Calculated properties

| Crystal | Symmetry | Case | Functional | Remark | Result |
|---|---|---|---|---|---|
| trigonal Ti₂CN | P3m1 | Mo dopant on a Ti site (site 1 of 6), substituted fraction x = 1/24 | r2SCAN | - | DOS within ~0.4 eV of E_F 0.331 states/eV per atom |
| tetragonal NbW₃Si₈ | P4/mmm | Sb dopant on a Si site (site 4 of 4), substituted fraction x = 1/32 | PBEsol | - | DOS within ~0.4 eV of E_F 0.200 states/eV per atom |
| rhombohedral Ag₅Cu₂ | R3̄m | Zn dopant on an Ag site (site 1 of 3), substituted fraction x = 1/20 | GAM | doubtful | DOS within ~0.4 eV of E_F 0.260 states/eV per atom |
| Ba3Pd2Zn4 | C2/m | Ni substituting for Zn (next to 1 Pd and 2 Zn), 1 in 12 | PBEsol | - | DOS within ~0.4 eV of E_F 0.583 states/eV per atom |
| BiAsSe | Pnma | - | PBEsol+D3(BJ) | - | DOS within ~0.4 eV of E_F 0.113 states/eV per atom |
| rhombohedral ordered ScTe₀.₅S₀.₅ | R3m | neutral S vacancy defect, 28 atoms per supercell | PBEsol | - | DOS within ~0.4 eV of E_F 0.473 states/eV per atom |
| ScFe12 | Immm | - | vdW-DF2 | - | DOS within ~0.4 eV of E_F 1.334 states/eV per atom; spin polarization near E_F 4.69 %; maximum site-projected spin moment 2.411 Bohr magnetons |
| NpSbSe | P4/nmm | - | LDA | - | DOS within ~0.4 eV of E_F 2.155 states/eV per atom; spin polarization near E_F 89.25 %; maximum site-projected spin moment 3.504 Bohr magnetons |
| CuMnSeTe | Cm | neutral Se vacancy, 32-atom cell | SOGGA | - | DOS within ~0.4 eV of E_F 0.543 states/eV per atom; spin polarization near E_F 0.85 %; total spin magnetic moment of the cell 0.549 Bohr magnetons; maximum site-projected spin moment 4.079 Bohr magnetons |
| hcp Ag | - | - | HSEsol | - | DOS within ~0.4 eV of E_F 0.242 states/eV per atom |
| TiMn12 | C2/m | neutral Mn vacancy (12-fold site), 26-atom cell | HSE06 | - | DOS within ~0.4 eV of E_F 0.809 states/eV per atom |
| tetragonal Y₂CoAl | P4/mmm | Hg dopant on an Al site, substituted fraction x = 1/8 | HSE06 | - | DOS within ~0.4 eV of E_F 0.403 states/eV per atom; spin polarization near E_F 19.11 %; total spin magnetic moment of the cell 7.751 Bohr magnetons; maximum site-projected spin moment 1.793 Bohr magnetons |
| Ta6Nb2CN3 | P2/m | neutral Ta-on-Nb antisite, 24-atom cell | HSE03 | - | DOS within ~0.4 eV of E_F 0.358 states/eV per atom |
| rock salt ZrN | - | - | HSE06 | - | DOS within ~0.4 eV of E_F 0.275 states/eV per atom |
| orthorhombic NbPd₂ | Immm | Mn dopant on a Pd site, 25% Mn substitution | PBEsol | - | DOS within ~0.4 eV of E_F 0.784 states/eV per atom; spin polarization near E_F -21.01 %; total spin magnetic moment of the cell 3.2 Bohr magnetons; maximum site-projected spin moment 3.271 Bohr magnetons |
| tetragonal Ga₃S₄ | I4₁/amd | neutral Ga vacancy defect (4-fold site), 28 atoms per supercell | BEEF-vdW | - | DOS within ~0.4 eV of E_F 0.137 states/eV per atom |